Simulation summary

| Formula | Space group | System | Functional | Valence band maximum below the vacuum level [eV] |
|---|---|---|---|---|
| α-lead(II) fluoride(010) slab | Pnma | 7.8 Å film | HSE06 | 7.68 |